Pca2₁ HfO2 with 6.25% Ca on cation sites, compensated by vacancies on 3.12% of O sites, coherently strained (111) film, +2% biaxial, disorder represented by one Hf30Ca2O62 quasirandom cell, single ferroelectric domain, 1-axis long, 3-axis parallel to the fluorite-referenced polarization
functional: LDA
remark: not checked against measurements
d33,f along the film normal: 6.01 pm/V

Pca2₁ HfO2 with 6.25% Gd on cation sites, compensated by vacancies on 1.56% of O sites, coherently strained (111) film, +2% biaxial, disorder represented by one Hf30Gd2O63 quasirandom cell, single ferroelectric domain, 1-axis long, 3-axis parallel to the fluorite-referenced polarization
functional: r²SCAN
remark: not checked against measurements
d33,f along the film normal: -0.74 pm/V

w-GaN:Gd with Gd at 16.7% of cation sites, (0001)-oriented film at +3% biaxial strain, single Ga40Gd8N48 special quasirandom structure, monodomain
functional: PBEsol
remark: the same calculation in r2SCAN+rVV10 missed its lab check
d33,f along the film normal: 7.50 pm/V

Pca2₁ Hf0.5Zr0.5O2 with 3.12% Ca on cation sites, compensated by vacancies on 1.56% of O sites, coherently strained (111) film, +3% biaxial, disorder represented by one Zr16Hf15CaO63 quasirandom cell, single ferroelectric domain, 1-axis long, 3-axis parallel to the fluorite-referenced polarization
functional: r²SCAN
remark: not checked against measurements
d33,f along the film normal: 2.60 pm/V

w-AlN:Lu with Lu at 16.7% of cation sites, (0001)-oriented film at +1% biaxial strain, single Al40Lu8N48 special quasirandom structure, monodomain
functional: r²SCAN
remark: the same calculation in r2SCAN+rVV10 missed its lab check
d33,f along the film normal: 7.56 pm/V

Pca2_1 Hf0.5Zr0.5O2:Mo with 12.5% Mo and 6.25% charge-compensating vacancies, both on the cation sublattice, mechanically free, single Zr14Hf12Mo4O64 SQS, monodomain, long axis as 1, polarization as 3, sign of P taken from the fluorite reference
functional: PBEsol
remark: not checked against measurements; functionals disagree widely
effective d33,f of a film clamped by its substrate, along c: -3.01 pm/V

charge-compensated Al/Sc co-doped polar orthorhombic HfO2 (Pca2_1) with Al on 6.25% and Sc on 6.25% of cation sites and vacancies on 3.12% of O sites, mechanically free, single Hf28Al2Sc2O62 SQS, monodomain, long axis as 1, polarization as 3, sign of P taken from the fluorite reference
functional: r2SCAN+rVV10
remark: not checked against measurements; functionals disagree widely
effective d33,f of a film clamped by its substrate, along c: 2.15 pm/V

Ca-Hf co-doped wurtzite Al0.67Sc0.33N with 8.33% Ca and 8.33% Hf on the cation sites, fully relaxed, single Al24Sc16Hf4Ca4N48 SQS, single domain
functional: r²SCAN
remark: the same calculation in r2SCAN+rVV10 missed its lab check; functionals disagree widely
effective d33,f of a film clamped by its substrate, along c: 19.54 pm/V

w-GaN:Gd with Gd at 33.3% of cation sites, (0001)-oriented film at 0% biaxial strain, single Ga32Gd16N48 special quasirandom structure, monodomain
functional: r2SCAN+rVV10
remark: this method missed its lab check
d33,f along the film normal: 7.08 pm/V

wurtzite Al0.67Sc0.33N with Y on 8.33% of the cation sites, (0001) film at -1% biaxial strain, one quasi-random Al28Sc16Y4N48 cell, single domain
functional: PBEsol
remark: the same calculation in r2SCAN+rVV10 missed its lab check
d33,f along the film normal: 12.63 pm/V

Pca2₁ Hf0.5Zr0.5O2 with 6.25% Ga on cation sites, compensated by vacancies on 1.56% of O sites, coherently strained (001) film, -1% biaxial, disorder represented by one Hf15Zr15Ga2O63 quasirandom cell, single ferroelectric domain, 1-axis long, 3-axis parallel to the fluorite-referenced polarization
functional: r2SCAN+rVV10
remark: not checked against measurements
d33,f along the film normal: -2.09 pm/V

cerium-doped Hf0.5Zr0.5O2 in the polar Pca2_1 phase, Ce on 6.25% of cation sites, coherently strained (111) film, 0% biaxial, disorder represented by one Hf15Zr15Ce2O64 quasirandom cell, single ferroelectric domain, 1-axis long, 3-axis parallel to the fluorite-referenced polarization
functional: PBEsol
remark: not checked against measurements
d33,f along the film normal: -2.49 pm/V